DFT results

AlInO3 [P63/mmc, no. 194]; r2SCAN+rVV10, without spin-orbit coupling, over all directions; average electron effective mass: 0.30 mₑ
anti-K2NiF4-type Bi2Ca4O; r2SCAN, without spin-orbit coupling, over all directions; average electron effective mass: 0.27 mₑ
Sr5Sb2O2 [Ima2]; r2SCAN+rVV10, without spin-orbit coupling, over all directions; average electron effective mass: 0.44 mₑ
BaIn2Te4 [Cccm]; HSE06 with spin-orbit coupling where it matters, over all directions; average electron effective mass: 0.29 mₑ
BiAlB2O6 [C2, no. 5]; HSE06 with spin-orbit coupling where it matters, over all directions; average electron effective mass: 1.78 mₑ
BaSi4O9 [P-6c2]; r2SCAN, without spin-orbit coupling, over all directions; average electron effective mass: 0.63 mₑ
ordered Sn0.5Ge0.5O2 [Cmmm, no. 65]; r2SCAN+rVV10, without spin-orbit coupling, over all directions; average electron effective mass: 0.23 mₑ
TlKBr4 [Pnna, no. 52]; r2SCAN; average electron effective mass: 0.62 mₑ
perovskite HfSrS3; r2SCAN, without spin-orbit coupling, over all directions; average electron effective mass: 0.46 mₑ
WSrN3 [P1, no. 1]; HSE06 with spin-orbit coupling where it matters, over all directions; average electron effective mass: 1.03 mₑ
GaSbSe3 [Pnma, no. 62]; r2SCAN, without spin-orbit coupling, over all directions; average electron effective mass: 0.60 mₑ
In3CsO5 [Pnma, no. 62]; r2SCAN, without spin-orbit coupling, over all directions; average electron effective mass: 0.29 mₑ
Tl3SiTe3 [P-1, no. 2]; HSE06 with spin-orbit coupling where it matters, over all directions; average electron effective mass: 0.68 mₑ
Sc2Ba2O5 [Pbam, no. 55]; HSE06 with spin-orbit coupling where it matters, over all directions; average electron effective mass: 1.07 mₑ
Ga2GeTe [I-42d]; HSE06 with spin-orbit coupling where it matters, over all directions; average electron effective mass: 0.07 mₑ
Sr2CaP2O8 [R-3m, no. 166]; r2SCAN, without spin-orbit coupling, over all directions; average electron effective mass: 0.54 mₑ
SnO2 [P-3m1]; r2SCAN+rVV10, without spin-orbit coupling, over all directions; average electron effective mass: 0.30 mₑ [experiment: SnO2 (P42/mnm): electron mass = 0.3 m_e (density-of-states)]
Ag2InGaSe4 [I-4]; HSE06 with spin-orbit coupling where it matters, over all directions; average electron effective mass: 0.12 mₑ
LuBiO3 [R3c]; HSE06 with spin-orbit coupling where it matters, over all directions; average electron effective mass: 0.90 mₑ
Ba2SrUO6 [P21/c], carriers: electrons; HSE06 with spin-orbit coupling where it matters, over all directions (remark: or more); average electron effective mass: 50.00 mₑ
BiNaO3 [Pnma, no. 62]; r2SCAN, without spin-orbit coupling, over all directions; average electron effective mass: 0.72 mₑ
VBa2N3 [Cmce, no. 64]; HSE06 with spin-orbit coupling where it matters, over all directions; average electron effective mass: 0.71 mₑ
SnHfO4 [P2/c, no. 13]; r2SCAN, without spin-orbit coupling, over all directions; average electron effective mass: 0.49 mₑ
Ga2SiS [I-42d, no. 122]; HSE06 with spin-orbit coupling where it matters, over all directions; average electron effective mass: 0.53 mₑ